Calculated properties

ferroelectric o-phase (Pca21) ZrO₂ (001) layer between two grounded B-terminated ZrB₂ (0001) contacts, single-domain film of 8 cation layers, sharp interfaces, ZrB₂ (AlB₂ structure) strained to the film lattice, P relative to cubic fluorite; r2SCAN+rVV10 (remark: not checked against measurements); out-of-plane zero-field polarization of the structure in the film's middle (counted from cubic fluorite) 60.9 μC/cm²; electric displacement field in the film's middle 61.3 μC/cm²; out-of-plane strain in the film's middle (relative to the bulk at the same in-plane lattice) -0.6 %; mean out-of-plane polar cation-anion offset in the bulk 0.29 Å
adsorbate-free Ir (111) facet, C atom (bonded to H and 2 C, and to Ir of the surface; one of 5 alike) of intact adsorbed aniline, θ = 0.98 nm⁻²; r2SCAN ΔSCF on r2SCAN+rVV10 geometries (remark: not checked against measurements); core-level C 1s binding-energy shift (relative to C bonded to H and 2 C in gaseous aniline, 1.39 and 1.39 Å from its heavy neighbours, after adding the adsorbate-free surface's work function) -0.13 eV; initial-state part of the C 1s shift (relative to C bonded to H and 2 C in gaseous aniline, 1.39 and 1.39 Å from its heavy neighbours, after adding the adsorbate-free surface's work function) 2.64 eV; final-state (screening) part of the C 1s shift (relative to C bonded to H and 2 C in gaseous aniline, 1.39 and 1.39 Å from its heavy neighbours, after adding the adsorbate-free surface's work function) -2.77 eV